wurtzite AlN (P63mc), N on Al's site, charge +1, spin 1/2, about Cs symmetry, nucleus: Al with 4 N at 1.86 to 2.09 Å, 3.09 Å from the atom with the most spin, mean of 2 alike by hybrid DFT (HSE06) (remark: the isotropic part lacks core polarization) => isotropic ²⁷Al hyperfine coupling a 3.16 MHz, axial ²⁷Al hyperfine coupling b (A∥ = a + 2b) 0.98 MHz
α-aluminum oxide (R-3c, No. 167), hydrogen at an interstitial site neighboring the oxygen self-interstitial, charge 0, spin 1/2, about C1 symmetry, nucleus: Al with 6 O at 1.80 to 2.24 Å, 1.8 Å from the atom with the most spin by DD-PBE0 on HSE06 geometries (remark: this charge is never the stable one; the isotropic part lacks core polarization) => isotropic ²⁷Al hyperfine coupling a -16.3 MHz, axial ²⁷Al hyperfine coupling b (A∥ = a + 2b) 1.21 MHz